Computed values

Formula	Symmetry	System	Theory	Remark	Result
MgNi3S4	P-43m, no. 215	+4.5% shear deformation between [001] and [110]	r2SCAN	-	calculated bandgap energy 0.0 eV
ordered Hf0.5Zr0.5IrAs	P-4m2, no. 115	-	r2SCAN	-	E_f -1.0 eV atom⁻¹
Tl3NbO4	Imm2, no. 44	external pressure of 2 GPa	r2SCAN	-	distance from Tl to its farthest first-shell neighbor 2.738 Å; relative volume change -6.827 %
CuAu-type In0.5Ga0.5P	-	-	PET-OMAD-S (machine-learned potential)	-	mixing energy relative to InP and GaP in the F-43m structure 21.87 meV atom⁻¹
ordered SnSe0.6Te0.4	C2/m, no. 12	-	PET-OMAD-S (machine-learned potential)	-	atomic volume 28 Å3/atom
ordered Na0.5Li0.5Cl0.75Br0.25	P4/mmm, no. 123	-	LDA	-	electron band mass 0.38 m0
CaLaNiCu	Amm2, no. 38	ε_[001] = -4.5%, uniaxial	PET-OMAD-S (machine-learned potential)	doubtful: it relaxed to a cell whose proportions differ from the given one's by over 8%; without LO-TO splitting	ω_max(Γ) 199 cm-1
ordered Ta0.75Nb0.25W0.5Mo0.5	Pmm2, no. 25	-	PET-OMat-S (machine-learned potential)	-	min. optical phonon freq. at Γ (imag. as negative) 103.0 cm-1
CoNi3Cu2In2	Fmmm, no. 69	-	r2SCAN+rVV10	-	electronic density of states near the Fermi level (within about 0.4 eV) 0.510 states/eV per atom; spin polarisation near the Fermi level -20.11 %; largest local magnetic moment (spin contribution) 1.712 μB
CaZnGeS4	I-4, no. 82	-	r2SCAN	-	crystal density 3.252 g cm⁻³; avg. NN distance rNN 2.336 Å; lattice parameter along the a axis 6.353 Å; cell parameter along the c axis 7.750 Å; average Ca-site bond length (4 nearest neighbors) 2.945 Å
InAl3P3Bi	P3m1	-	PET-OMat-S (machine-learned potential)	-	modulus of rigidity (Hill average) 28.51 GPa; VRH Young's modulus 73.76 GPa; elastic stiffness c11 93.47 GPa; elastic stiffness c12 41.51 GPa; elastic stiffness c13 37.07 GPa; elastic stiffness c33 119.5 GPa
Ba2CrTeO6	Fm-3m, no. 225	-	HSE06	-	calculated bandgap energy 0.0 eV